Simulation summary

gaseous Mo(NtBu)F2, name: (tert-butylimido)difluoromolybdenum / ωB97X-D3(BJ) / net atomic charge of molybdenum in the Hirshfeld scheme: 0.75 e / tert-butylimide ligand charge (Hirshfeld): -0.12 e / q_Hirshfeld per F atom: -0.31 e / net Hirshfeld spin population at the Mo site: 1.94 / Hirshfeld spin on the t-butylimido ligand: -0.09 / Hirshfeld spin population on each F atom: 0.07
reaction AlH2(Me-amd)* → AlH(Me-amd)* + H* on Al-terminated θ-CuAl2(001), Me-amd: N,N'-dimethylacetamidinate / r2SCAN+rVV10//rev-vdW-DF2 (remark: the same calculation in rev-vdW-DF2 missed its lab check) / activation energy (E_a) relative to the adsorbed reactant state: 0.70 eV / transition-state energy relative to the gas-phase reactant: -1.88 eV
an O vacancy with added N near the interface of amorphous Al2O3 on bixbyite In2O3(001), 0.1 Å into the amorphous Al2O3 from interface 1 / TASK (remark: one site in one model; a metastable level in HSE06; the same calculation in HSE06 missed its lab check) / 0/-1 thermodynamic transition level with respect to the VBM of bixbyite In2O3: 1.19 eV
amorphous HfO2 with 6.7 OH per nm², reaction OH* + tBuCOOH → O2CtBu* + H2O (tBuCOOH = pivalic acid), 1.19 nm² cell, gas at 10 Pa / transition-state theory on r2SCAN+rVV10 (remark: not checked against measurements; an upper limit; one patch of a glass that a learned potential made; other bonds change too; with estimated vibrations) / Arrhenius activation energy for desorption of the gaseous product at 250 °C: 1.17 eV / log10 A (s⁻¹) for desorption of the gaseous product at 250 °C: 16.1 / log10 of the first-order rate constant for desorption of the gaseous product in s⁻¹ at 250 °C: 4.8
LaF3(0001) surface, reaction La* + TMEDA(g) → La(TMEDA)* (TMEDA = tetramethylethylenediamine) at a top La atom (originally bonded to 9 F), A = 1.33 nm² per surface cell / RPBE//r2SCAN+rVV10 (remark: not checked against measurements) / reaction energy of the ligand's uptake: 0.28 eV
non-crystalline InGaZnO4, In atom (bonded to 6 O; 3.35 Å from the defect) at an O vacancy holding one H (charge -1; as H on metal; the missing O was bonded to 2 In, 1 Ga and 1 Zn; nearest metals Zn at 1.6 Å, Ga at 2.2 Å, In at 2.4 Å, Ga at 3.1 Å and In at 3.3 Å) / r2SCAN meta-GGA (remark: not checked against measurements; a learned potential made the glass; metals trap two of the electrons, and in HSE06 such forms are almost never as stable as charge +1; without the cell's charged background, about 0.2 eV higher per unit of positive charge; with the core hole its sign may differ) / initial-state contribution to the In 1s binding energy shift from the average over In atoms in the defect-free film: 0.15 eV / initial-state ΔBE(In 1s) vs. the same atom without the defect: 0.17 eV
α-cristobalite SiO2(101) slab with single (Q3) silanols at a coverage of 4.9 nm⁻², Al atom (in C3H9AlNO; bonded to O and N, and to 2 O of the surface) of the adsorbed product of the step O-AlMe(OiPr)* + NH3 → O-Al(NH2)(OiPr)* + CH4 (earlier: AlMe2(OiPr) monomer binds at O-H and loses Me as CH4), θ = 0.61 nm⁻² / PBEsol ΔSCF on r2SCAN+rVV10 geometries (remark: not checked against measurements; the product may have lower forms) / relative Al 2p3/2 binding energy (zero at Al bonded to O and 2 C in gas-phase Me2AlOiPr): 0.41 eV
zinc blende gallium antimonide, chlorine at the antimony position (Cl_Sb), each chemical potential set to the energy per atom of the pure element / HSE06 hybrid DFT (remark: an unsure finite-size correction; not checked against measurements) / ΔH_f (E_F = E_VBM + E_g/2): 0.98 eV / thermodynamically stable charge state at E_F = E_VBM + E_g/2: 2 e / formation energy at the VBM for charge state +2: 0.10 eV / formation energy at the VBM for charge state 0: 1.11 eV / formation energy at the VBM for charge state -1: 1.84 eV / formation energy at the VBM for charge state -2: 2.72 eV
titanium nitride (Fm-3m, no. 225), (153)-oriented surface, unreconstructed, vicinal to N-ended (111), second lowest-energy edge termination in PBEsol at midway chemical potentials, whose least coordinated atom is N with 2 neighbours, stoichiometric / LDA on rescaled PBEsol geometries (remark: not checked against measurements; may include a rearrangement that the flat terrace's cell can't make) / surface energy per unit area (chemical potentials midway between the pure elements' limits): 4.31 J m-2
gaseous AlH(OMe)2, name: hydridodimethoxoaluminium / ωB97X-D3(BJ) / distance between the central Al atom and a coordinating H atom: 1.569 Å / distance between the central Al atom and a coordinating O atom: 1.689 Å / H-Al-O bond angle (min.): 120 degrees / ∠(H–Al–O)_max: 122 degrees / angle between two Al–O bonds: 118 degrees
magnesium oxide (Fm-3m, no. 225), phosphorus interstitial defect (P_i) / G0W0@r2SCAN + r2SCAN relaxation energies (remark: a lower state may be missing; the guest may have taken a host atom's site; the host's gap may be too narrow; not converged with the cell's size; not checked against measurements) / E(3-/1-) - E_VBM: 6.83 eV
aqueous half-reaction [Mn(NH3)2(H2O)4]³⁺ + e⁻ ⇌ [Mn(NH3)2(H2O)4]²⁺ / LC-ωPBE-D3(BJ)/SMD//B3LYP-D4 with no outer waters and a literature proton hydration energy (remark: the same calculation in ωB97M-V/SMD missed its lab check; the method's mean absolute error on like measurements is 0.44 V) / standard reduction potential on the SHE scale: 1.70 V
polar orthorhombic (Pca21) Hf0.5Zr0.5O2 with Sr on 3.12% of the cation sites and compensating vacancies on 1.56% of the O sites, (001) film at +1% biaxial strain, one quasi-random Zr16Hf15SrO63 cell, single domain, axis 1 the long one and 3 along the polarization as counted from fluorite / r2SCAN+rVV10 (remark: not checked against measurements) / elastic tensor component C44: 86 GPa / elastic tensor component C55: 78 GPa / elastic tensor component C66: 110 GPa
HfF4 in the amorphous phase, reaction Hf* + 4 F* + 4 Al(CH3)3(g) → Hf vacancy + Hf(CH3)4(g) + 4 AlF(CH3)2(g) at a top Hf atom (originally bonded to 6 F), A = 1.39 nm² per surface cell / HSE06-D3(BJ)//r2SCAN+rVV10 (remark: r2SCAN+rVV10 missed its lab check on which materials etch; one site of one small amorphous model) / overall energy of reaction per atom etched: 3.91 eV
[ZrF2(OH)3(H2O)]- (solvent: water), six-coordinate octahedral, total spin 0 / B3LYP-D4/C-PCM with 12 explicit outer waters / mean bond length ⟨Zr–F⟩: 2.056 Å / ⟨r(Zr–O_OH)⟩: 2.058 Å / average zirconium–water bond length: 2.337 Å / number of hydrogen bonds donated to outer-sphere water molecules: 4 / number of hydrogen bonds accepted from outer-sphere water molecules: 8
beta-silicon nitride, osmium at the silicon position (Os_Si), energetically preferred configuration in each charge state / HSE06 hybrid DFT (remark: not checked against measurements) / formation energy change ΔE_form of the defect in charge state 0 for a -1.5% hydrostatic change in cell volume: 159 meV / formation energy change ΔE_form of the defect in charge state 0 for a +1.5% hydrostatic change in cell volume: -160 meV / change in defect formation energy at -2% biaxial strain in the (001) plane for charge state 0: 195 meV / change in defect formation energy at +2% biaxial strain in the (001) plane for charge state 0: -262 meV / strain-induced shift in formation energy for the lowest-energy defect orientation, uniaxial stress along [100], -1% strain, q = 0: -25 meV / strain-induced shift in formation energy for the lowest-energy defect orientation, uniaxial stress along [100], +1% strain, q = 0: -105 meV
a-InGaZnO (In:Ga:Zn = 1:2:1), O atom (neighbours Ga at 1.89 Å (which has 4 O), Zn at 1.95 Å (4 O), Zn at 1.99 Å (4 O); 2.45 Å from the defect) with the most spin in its sphere at interstitial H (charge 0; as H on metal; nearest metals Zn at 1.6 Å, Ga at 2.6 Å, Zn at 3.2 Å, Ga at 3.4 Å and In at 3.4 Å) / HSE06 on r2SCAN geometries (remark: a learned potential made the glass; the structure isn't a minimum in HSE06; this form is never the stable one in HSE06) / contact hyperfine parameter for O-17: -58.0 MHz / smallest-magnitude principal value of the ¹⁷O hyperfine tensor: -12.0 MHz / intermediate-magnitude ¹⁷O A-tensor principal component: -12.0 MHz / ¹⁷O hyperfine coupling A_zz (largest-magnitude principal value): -152 MHz
F on O's site in amorphous In-Ga-Zn oxide (In:Ga:Zn = 4:2:3), charge -1, as a fluoride ion, with two electrons trapped near it, with F bonded to Zn at 2.12 Å, In at 2.14 Å, In at 2.37 Å / r2SCAN meta-GGA (remark: a learned potential made the glass; in a larger cell the conduction band may take its electrons) / wavenumber of the highest harmonic normal mode of the defect in a frozen host: 362 cm⁻¹ / net atomic charge of that F from Bader analysis: -0.79 e
single gas-phase pair of neutral N and S atoms, lowest electronic state found, classical scattering, repulsive part of the potential, vs. center-of-mass energy / scalar-relativistic PBE0 (remark: not checked against measurements) / cross section for momentum transfer at an energy of 100 eV: 2.00 Å² / cross section for momentum transfer at an energy of 300 eV: 1.09 Å² / cross section for momentum transfer at an energy of 1000 eV: 0.446 Å² / cross section for momentum transfer at an energy of 3000 eV: 0.174 Å²
a Si dangling bond (backed by two Si and one O) near the interface of Hf0.5Zr0.5O2/SiO2 on Si(001), 0.5 Å into the Si from interface 4, the lower (001) face of Si against SiO2 / HSE06 hybrid DFT (remark: one site in one model; this method failed its lab check) / ε_vert(-1→0) − E_V(Si): 0.55 eV / reorganisation energy released in charge state 0 after vertical charge transition from -1: 0.55 eV / ΔQ between the relaxed geometries of charge states 0 and -1: 3.1 amu^½ Å
sapphire (aluminum oxide), cobalt at the aluminum position (Co_Al), defect charge q = 0, orientation-averaged / HSE06 (partly with r2SCAN force constants) + T-matrix and Boltzmann transport (remark: the same calculation in r2SCAN missed its lab check) / lattice heat conductivity for 1 × 10¹⁷ defects per cubic centimetre at 300 K: 37.3 W/(m·K) / κ_lat(300 K) at a defect concentration of 1×10¹⁸ cm⁻³: 37.3 W/(m·K) / lattice thermal conductivity at 300 K for a defect concentration of 1 × 10¹⁹ cm⁻³: 37.1 W/(m·K) / lattice contribution to the thermal conductivity at 300 K with 1 × 10²⁰ defects per cm³: 35.0 W/(m·K) / κ_lat(300 K) at a defect concentration of 1×10²¹ cm⁻³: 25.6 W/(m·K)
bare Mo(110) slab, reaction [CH3S]* + Mo(CO)6 → [CH3S]Mo(CO)5* + CO at a full inhibitor layer of methanethiol (bound by MeSH → CH3S* + ½ H2; 7.8 per nm²), less one molecule per cell,, at a gas pressure of 10 Pa, in a 1.54 nm² simulation cell / transition-state theory on rev-vdW-DF2//r2SCAN+rVV10 (remark: not checked against measurements; an upper limit; from a constrained structure, not a true saddle; the top may be a constrained point on the way into the layer; with estimated vibrations) / Arrhenius activation energy for reaction from the adsorbed state (250 °C): 0.96 eV / decadic logarithm of the rate coefficient in s⁻¹ for reaction out of the adsorbed state at 250 °C: -0.3 / log10 of the backward rate constant (s⁻¹) at 250 °C: 7.8 / log10 of the reactive sticking coefficient at 250 °C: -14.6
gaseous WCp2H⁺, cation of: bis(cyclopentadienyl)hydridotungsten / ωB97M-V//ωB97X-D3(BJ) / ground-state multiplicity: 3
180° domain wall on (010) in polar orthorhombic (Pca21) Hf0.929La0.036Ta0.036O2, tetragonal pattern flipped at the wall, polar layers unshifted, local structure as in the Pbca phase, one random solid-solution snapshot, N = 168 sites / r2SCAN+rVV10 / a-axis length of the single-domain crystal: 5.245 Å / lattice constant b (of a single domain): 5.043 Å / cell length c (monodomain): 5.061 Å